Within PBEsol, the (001) surface plane of Ba4InO [I41/a] (slab thickness = 4.5 Å) is found to have a surface energy of 0.37 J/m^2.
Within r2SCAN, CoNiInSb [P21] is found to have a unit-cell parameter a of 4.898 Å, a cell length b of 4.978 Å, a c-axis lattice parameter of 5.181 Å, a ρ of 9.353 g/cm^3, a mean nearest-neighbour (NN) spacing of 2.529 Å and an angle between the a and c axes of the conventional cell of 95.41 degrees.
A (100) film of Rh2Ge (about 11 Å thick, with Ir for the outermost Rh) was studied in r2SCAN, where its vacuum work function equals 4.74 eV.
Neutral B_i in ScHfN2 [P63/mmc] (32 atoms per supercell) was studied in PBEsol, where its average DOS within approximately ±0.4 eV of the Fermi level equals 0.235 states/eV per atom.